First-principles data

MgZn₂O₃ (Imm2), hydrogen in an interstitial position | HSE06 | trap level Et − Ev (+1/0): 3.14 eV | trap depth Ec − Et (+1/0): 0.06 eV
Be2GeSiAs4 (I-4), P on Si's site | HSE06 | trap level Et − Ev (+1/0): 1.22 eV | trap depth Ec − Et (+1/0): 0.03 eV
h-YInO₃, nitrogen replacing oxygen, 4b site (1/3, 2/3, 0.24) | HSE06 | trap level Et − Ev (+3/+2): 0.90 eV | trap depth Ec − Et (+3/+2): 2.68 eV | trap level Et − Ev (0/-1): 1.93 eV | trap depth Ec − Et (0/-1): 1.66 eV
Cu₂ZnSnS₄ (Pmn2₁), missing tin atom | HSE06 (remark: further charges may be stable) | trap level Et − Ev (+1/0): 0.24 eV | trap depth Ec − Et (+1/0): 0.98 eV | trap level Et − Ev (0/-1): 0.88 eV | trap depth Ec − Et (0/-1): 0.34 eV
alpha-CuAlCl₄, missing aluminum atom | HSE06 (remark: further charges may be stable) | trap level Et − Ev (-1/-2): 1.17 eV | trap depth Ec − Et (-1/-2): 3.32 eV | trap level Et − Ev (-2/-3): 4.16 eV | trap depth Ec − Et (-2/-3): 0.33 eV
Si, pair made of gold at a substitutional site and hydrogen in an interstitial position | HSE06 | trap level Et − Ev (+1/0): 0.20 eV | trap depth Ec − Et (+1/0): 0.94 eV | trap level Et − Ev (0/-1): 0.64 eV | trap depth Ec − Et (0/-1): 0.51 eV | trap level Et − Ev (-1/-2): 1.00 eV | trap depth Ec − Et (-1/-2): 0.15 eV
Sr₃(BO₃)P (P6₃/mmc), phosphorus on the boron site | HSE06 (remark: further charges may be stable) | trap level Et − Ev (+1/0): 0.12 eV | trap depth Ec − Et (+1/0): 2.79 eV
ordered Mg₀.₅Zn₀.₅Se (Pmn2₁), selenium on the zinc site | r2SCAN+rVV10 with HSE06 band edges | trap level Et − Ev (+2/+1): 0.27 eV | trap depth Ec − Et (+2/+1): 2.74 eV | trap level Et − Ev (+1/0): 0.69 eV | trap depth Ec − Et (+1/0): 2.32 eV | trap level Et − Ev (0/-1): 1.89 eV | trap depth Ec − Et (0/-1): 1.12 eV
Cd₂ZnTe₃ (Cc), lithium replacing cadmium, crystallographic site 4a located at 0, 0.08, 0 | HSE06 | trap level Et − Ev (0/-1): 0.05 eV | trap depth Ec − Et (0/-1): 1.71 eV
Cu₂CdGeTe₂Se₂ (C2), magnesium replacing copper | HSE06 | trap level Et − Ev (+1/0): 0.79 eV | trap depth Ec − Et (+1/0): 0.00 eV
alpha-quartz GeO2 (P3121), F on O's site | PBE0 | trap level Et − Ev (+1/-1): 4.64 eV
fergusonite HoTaO₄ (C2/c), missing tantalum atom | HSE06 (remark: 4f levels left out) | trap level Et − Ev (0/-1): 2.14 eV | trap depth Ec − Et (0/-1): 3.58 eV | trap level Et − Ev (-1/-2): 2.52 eV | trap depth Ec − Et (-1/-2): 3.20 eV
Na₁₄Mg₂Te₉ (P3̄), missing tellurium atom, crystallographic site 1a located at 0, 0, 0 | r2SCAN+rVV10 with HSE06 band edges (remark: further charges may be stable) | trap level Et − Ev (+2/+1): 1.55 eV | trap depth Ec − Et (+2/+1): 1.48 eV | trap level Et − Ev (+1/0): 2.26 eV | trap depth Ec − Et (+1/0): 0.77 eV
OsSbSe (P2₁/c), fluorine replacing selenium | HSE06 | trap level Et − Ev (+1/-1): 0.77 eV | trap depth Ec − Et (+1/-1): 1.02 eV
Zr₃O₃N₂ (Cm), oxygen on the nitrogen site, crystallographic site 2a located at 0.56, 0, 0.36 | DD-RSH-CAM (remark: further charges may be stable) | trap level Et − Ev (+1/0): 4.46 eV | trap depth Ec − Et (+1/0): 0.13 eV
β-Ga2O3 (C2/m), interstitial H | PBE0 (remark: at or just beyond a band edge in HSE06) | trap level Et − Ev (+1/-1): 4.79 eV | trap depth Ec − Et (+1/-1): 0.12 eV
BaSi₄O₉ (P6̄c2), iron replacing silicon, Wyckoff 2c, x = 1/3, y = 2/3, z = 0 | r2SCAN with HSE06 band edges | trap level Et − Ev (+1/0): 1.39 eV | trap depth Ec − Et (+1/0): 4.80 eV | trap level Et − Ev (0/-1): 2.30 eV | trap depth Ec − Et (0/-1): 3.89 eV | trap level Et − Ev (-1/-2): 5.71 eV | trap depth Ec − Et (-1/-2): 0.48 eV
beta-NaFeO2-type MgSnN₂, oxygen replacing nitrogen, crystallographic site 4a located at 0.08, 0.62, 0.38 | r2SCAN with HSE06 band edges | trap level Et − Ev (+1/0): 2.24 eV | trap depth Ec − Et (+1/0): 0.03 eV
Zn₄P₆N₁₂S (I4̄3m), native nitrogen interstitial | HSE06 | trap level Et − Ev (+1/0): 1.75 eV | trap depth Ec − Et (+1/0): 4.07 eV | trap level Et − Ev (0/-1): 3.12 eV | trap depth Ec − Et (0/-1): 2.70 eV | trap level Et − Ev (-1/-3): 5.19 eV | trap depth Ec − Et (-1/-3): 0.63 eV
Ga₄SiO₈ (C2/m), missing oxygen atom, Wyckoff site 4i, x = 0.35, y = 0, z = 0.54 | HSE06 (remark: further charges may be stable) | trap level Et − Ev (+2/0): 2.84 eV | trap depth Ec − Et (+2/0): 1.75 eV
Zn₃TeS₂ (Cc), hydrogen in an interstitial position | DD-RSH-CAM | trap level Et − Ev (+1/-1): 1.80 eV | trap depth Ec − Et (+1/-1): 1.28 eV
4H-SiC (P63mc), Re on C's site, site 2a at 0 0 0.19 | r2SCAN with HSE06 band edges (remark: further charges may be stable) | trap level Et − Ev (+3/+2): 0.41 eV | trap depth Ec − Et (+3/+2): 2.73 eV | trap level Et − Ev (+2/+1): 0.90 eV | trap depth Ec − Et (+2/+1): 2.24 eV | trap level Et − Ev (+1/0): 1.94 eV | trap depth Ec − Et (+1/0): 1.20 eV
ordered GeSe₀.₈₇₅S₀.₁₂₅ (P1̄), cobalt replacing germanium, Wyckoff site 2i, x = 0.33, y = 0.73, z = 0.63 | HSE06 | trap level Et − Ev (0/-1): 0.95 eV | trap depth Ec − Et (0/-1): 0.48 eV
zircon (ZrSiO₄), pair made of aluminum replacing silicon and fluorine replacing oxygen | r²SCAN | trap level Et − Ev (0/-1): 5.28 eV
stannite Cu2HgSiTe4 (I-42m), Cu on Hg's site | HSE06 | trap level Et − Ev (0/-1): 0.02 eV | trap depth Ec − Et (0/-1): 0.82 eV
AlAsO₄ (P3₁21), arsenic on the aluminum site | r2SCAN with HSE06 band edges (remark: further charges may be stable) | trap level Et − Ev (+2/0): 2.53 eV | trap depth Ec − Et (+2/0): 3.75 eV
KNb₃O₈ (Cmcm), nickel replacing niobium | HSE06 | trap level Et − Ev (-1/-2): 2.15 eV | trap depth Ec − Et (-1/-2): 1.97 eV
BiCuO₂ (P2₁/m), magnesium replacing copper | r2SCAN+rVV10 with HSE06 band edges | trap level Et − Ev (+1/0): 1.82 eV | trap depth Ec − Et (+1/0): 0.01 eV
diamond (C), pair made of nitrogen at a substitutional site and sulfur at a substitutional site | r²SCAN | trap level Et − Ev (+2/+1): 0.23 eV
SrCa2Se3 (P-3m1), Pr on Ca's site | r2SCAN+rVV10 with HSE06 band edges (remark: 4f levels left out) | trap level Et − Ev (+1/0): 2.84 eV | trap depth Ec − Et (+1/0): 0.12 eV
ordered In₀.₁₂₅Ga₀.₈₇₅As (F4̄3m), native arsenic interstitial | HSE06 | trap level Et − Ev (+1/0): 0.88 eV | trap depth Ec − Et (+1/0): 0.17 eV | trap level Et − Ev (0/-1): 0.96 eV | trap depth Ec − Et (0/-1): 0.09 eV
α-quartz SiO2 (P3221), B on Si's site next to Ga on Si's site | HSE06 (remark: the host may rearrange around B_Si–Ga_Si(0)) | trap level Et − Ev (0/-1): 1.97 eV | trap depth Ec − Et (0/-1): 5.82 eV